Calculated properties

Q: What does MS-B86bl give for BaAg2As2 (I4/mmm)?
A: The reflectance R at λ = 589 nm is 38.49 %, the refractive index at 589 nm is 2.720, the extinction coefficient κ (λ = 589 nm) is 1.962, the refractive index at 193 nm is 1.379 and the extinction coefficient κ (λ = 193 nm) is 1.787.